Simulation summary

- α-cristobalite SiO2(101) with 4.9 single silanols per nm², band of the O-H stretch of hydrogen-bonded OH bonded to Si (one mode per cell) at the reacting site after the step O-Mo(NMe2)3* → O-MoH(NMe2)2* + MeN=CH2 (earlier: Mo(NMe2)4 binds at O-H and loses NMe2 as HNMe2), 1.6 nm² cell: r²SCAN+rVV10 (remark: such values missed their lab check in r2SCAN+rVV10; the product may have lower forms; rough for a hydrogen-bonded group) fundamental frequency in the Morse oscillator model 3194 cm⁻¹
- aqueous-phase Si–H hydrolysis of SiH2(OH)-H by H2O, neat H₂O, associative path, 3 added explicit H₂O: ωB97M-V/SMD//B3LYP-D4 (remark: this method missed its lab check) contribution of the gas-phase electronic energy to Δ‡G at T = 25 °C 55.8 kJ mol⁻¹, continuum solvation contribution to ΔG‡ at 25 °C 8.8 kJ mol⁻¹, ΔZPVE term in ΔG‡ (25 °C) 2.1 kJ mol⁻¹, thermal enthalpy contribution to the Gibbs free energy of activation at 25 °C -5.3 kJ mol⁻¹, entropic contribution (−TΔS‡) to the Gibbs free energy of activation at 25 °C 47.1 kJ mol⁻¹